Calculated properties

Formula  Symmetry  Functional  Cohesive-energy deficit in the random-phase approximation (RPA) [eV per atom]
beta-LiAsSe2  -  derived from diffusion Monte Carlo on cohesion (with LDA's fixed nodes) and from the RPA on formation and cohesion (on r²SCAN's orbitals)  0.09
Mg2PN3  Cmc21  derived from diffusion Monte Carlo on cohesion (with LDA's fixed nodes) and from the RPA on formation and cohesion (on r²SCAN's orbitals)  0.14
α-Li3N  -  derived from diffusion Monte Carlo on cohesion (with LDA's fixed nodes) and from the RPA on formation and cohesion (on r²SCAN's orbitals)  0.13
barite-type BaBeF4  -  derived from diffusion Monte Carlo on cohesion (with LDA's fixed nodes) and from the RPA on formation and cohesion (on r²SCAN's orbitals)  0.13
rock salt BaTe  -  derived from diffusion Monte Carlo on cohesion (with LDA's fixed nodes) and from the RPA on formation and cohesion (on r²SCAN's orbitals)  0.19
ordered Sr0.5Ca0.5O  P4/mmm  derived from diffusion Monte Carlo on cohesion (with LDA's fixed nodes) and from the RPA on formation and cohesion (on r²SCAN's orbitals)  0.21
stibioclaudetite (SbAsO3)  P21/c  derived from diffusion Monte Carlo on cohesion (with LDA's fixed nodes) and from the RPA on formation and cohesion (on r²SCAN's orbitals)  0.09
ordered MgTe0.25Se0.75  I-42m  derived from diffusion Monte Carlo on cohesion (with LDA's fixed nodes) and from the RPA on formation and cohesion (on r²SCAN's orbitals)  0.19
PCl2F  Pnma  derived from diffusion Monte Carlo on cohesion (with LDA's fixed nodes) and from the RPA on formation and cohesion (on r²SCAN's orbitals)  0.15
orthorhombic SiS2  Ibam  derived from diffusion Monte Carlo on cohesion (with LDA's fixed nodes) and from the RPA on formation and cohesion (on r²SCAN's orbitals)  0.23
CaSiO3-walstromite  -  derived from diffusion Monte Carlo on cohesion (with LDA's fixed nodes) and from the RPA on formation and cohesion (on r²SCAN's orbitals)  0.31
ordered Ba0.5Sr0.5CaSiO4  P-3  derived from diffusion Monte Carlo on cohesion (with LDA's fixed nodes) and from the RPA on formation and cohesion (on r²SCAN's orbitals)  0.28
ordered BeTe0.5Se0.5  I-42d  derived from diffusion Monte Carlo on cohesion (with LDA's fixed nodes) and from the RPA on formation and cohesion (on r²SCAN's orbitals)  0.17
Ca4Al2Si2O11  C2  derived from diffusion Monte Carlo on cohesion (with LDA's fixed nodes) and from the RPA on formation and cohesion (on r²SCAN's orbitals)  0.30
LiMgPO4  Pnma  derived from diffusion Monte Carlo on cohesion (with LDA's fixed nodes) and from the RPA on formation and cohesion (on r²SCAN's orbitals)  0.20
SrAl2Sb2O7  R32  derived from diffusion Monte Carlo on cohesion (with LDA's fixed nodes) and from the RPA on formation and cohesion (on r²SCAN's orbitals)  0.26
BN  F-43m  derived from diffusion Monte Carlo on cohesion (with LDA's fixed nodes) and from the RPA on formation and cohesion (on r²SCAN's orbitals)  0.35
chalcopyrite MgSiP2  I-42d  derived from diffusion Monte Carlo on cohesion (with LDA's fixed nodes) and from the RPA on formation and cohesion (on r²SCAN's orbitals)  0.11
rock salt SrO  Fm-3m  derived from diffusion Monte Carlo on cohesion (with LDA's fixed nodes) and from the RPA on formation and cohesion (on r²SCAN's orbitals)  0.20
SrMg2P2  P-3m1  derived from diffusion Monte Carlo on cohesion (with LDA's fixed nodes) and from the RPA on formation and cohesion (on r²SCAN's orbitals)  0.02
Na2SiTeO6  R3  derived from diffusion Monte Carlo on cohesion (with LDA's fixed nodes) and from the RPA on formation and cohesion (on r²SCAN's orbitals)  0.08
Ca2P2S6  P21/c  derived from diffusion Monte Carlo on cohesion (with LDA's fixed nodes) and from the RPA on formation and cohesion (on r²SCAN's orbitals)  0.14
Mg3SeS2  P-3m1  derived from diffusion Monte Carlo on cohesion (with LDA's fixed nodes) and from the RPA on formation and cohesion (on r²SCAN's orbitals)  0.16
anti-Ruddlesden-Popper Sr4P2O  I4/mmm  derived from diffusion Monte Carlo on cohesion (with LDA's fixed nodes) and from the RPA on formation and cohesion (on r²SCAN's orbitals)  0.11
SeO2  P42/mbc  derived from diffusion Monte Carlo on cohesion (with LDA's fixed nodes) and from the RPA on formation and cohesion (on r²SCAN's orbitals)  0.12
Al2SeS2  I41md  derived from diffusion Monte Carlo on cohesion (with LDA's fixed nodes) and from the RPA on formation and cohesion (on r²SCAN's orbitals)  0.20
Mg3Se2S  Cc  derived from diffusion Monte Carlo on cohesion (with LDA's fixed nodes) and from the RPA on formation and cohesion (on r²SCAN's orbitals)  0.19
LiSiBO4  I-4  derived from diffusion Monte Carlo on cohesion (with LDA's fixed nodes) and from the RPA on formation and cohesion (on r²SCAN's orbitals)  0.30
Li4(OH)3Br  P21/m  derived from diffusion Monte Carlo on cohesion (with LDA's fixed nodes) and from the RPA on formation and cohesion (on r²SCAN's orbitals)  0.23
Sb  I-43m  derived from diffusion Monte Carlo on cohesion (with LDA's fixed nodes) and from the RPA on formation and cohesion (on r²SCAN's orbitals)  -0.09
rock-salt CaO  Fm-3m  derived from diffusion Monte Carlo on cohesion (with LDA's fixed nodes) and from the RPA on formation and cohesion (on r²SCAN's orbitals)  0.25
SiAs4Se8  P-4  derived from diffusion Monte Carlo on cohesion (with LDA's fixed nodes) and from the RPA on formation and cohesion (on r²SCAN's orbitals)  0.15